Simulation summary

When TaNi3 (Fmmm) is calculated with r2SCAN, the density of states within about 0.4 eV of the Fermi level is 0.416 states/eV per atom, the shear modulus (Hill average) is 103.7 GPa, the Young's modulus (Hill average) is 272.1 GPa, the Poisson's ratio (Hill average) is 0.312, the longitudinal speed of sound in a polycrystal is 5.553 km/s and the transverse speed of sound in a polycrystal is 2.901 km/s. We ran rVV10 on monoclinic InAlGa2TeSe3 (Cm) and found that its bulk modulus is 27 GPa. When rhombohedral Mg3Zn2Se2Te3 (R3m) is calculated with r2SCAN, the mean electron mass is 0.20 m_e. When cubic NbSi (P213) is calculated with MACE-MPA-0 (machine-learned potential), the energy relative to the Cmcm structure is 54.84 meV/atom.